Calculated properties

ScZr3N4 (space group Pm-3m)
functional: r²SCAN
electrical resistivity at 300 K: 12.7 μΩ cm

TaV3O10(112) surface (space group P4/n)
functional: r²SCAN+rVV10
remark: perhaps lowered by a distortion
surface energy per unit area: 0.83 J m-2

Fe4Sb2O(CO2)2F20 (space group P1)
functional: r²SCAN+U+rVV10
average volume per atom: 13.6 Å³ per atom

BiTeI (space group R-3m)
functional: HSE06
calculated bandgap: 1.56 eV
expt.: BiTeI (P3m1): optical gap 0.39 eV (295 K, absorption)

CaScB3O7 (space group P2_1)
functional: r²SCAN
r2SCAN high-frequency relative permittivity: 3.47

AlIrSe3 (space group Pnma)
functional: r²SCAN+rVV10
K_0: 40 GPa

β-Ga2O3 (space group C2/m)
functional: HSE06+D3
calculated min. direct gap: 4.36 eV
theoretical density: 6.03 g/cm^3
energy relative to the most stable decomposition products: -373 meV/atom
expt.: smallest direct gap 4.9 eV (β, ARPES), density 5.9 g/cm³ (β)

FeSbO3 (space group Cmc21), (101) surface
functional: r²SCAN+U
remark: may be polar
surface energy per unit area: 0.76 J m-2

rhombohedral alite (Ca3SiO5)
functional: r²SCAN, quasi-harmonic to first order
mean linear thermal expansion coefficient at 300 K from r2SCAN: 9.3 ppm/°C
average linear thermal expansion coefficient from 300 to 1000 K calculated with r2SCAN: 10.7 ppm/°C
average Grüneisen parameter at 300 K (r2SCAN): 1.28
constant-volume thermal pressure coefficient at 300 K from the r2SCAN functional: 2.91 MPa/K

Li5Ge3 (space group P63/mcm)
functional: r²SCAN, for the best-conducting or the mean polarisation
remark: above a zero of ε1 at 0.55 eV that is too damped to count
lowest plasmon resonance energy (max-conductivity or avg. polarization): 13.96 eV

YBi3O6 (space group Ia-3)
functional: Meep, on r²SCAN with the gap of HSE06
extinction ratio of the wire-grid polarizer at 193 nm: 33.1 dB
transmittance of the wire-grid polarizer at 193 nm: 24 %

TiSeS(0001) surface (space group P-3m1)
functional: r²SCAN+rVV10
IP: 5.76 eV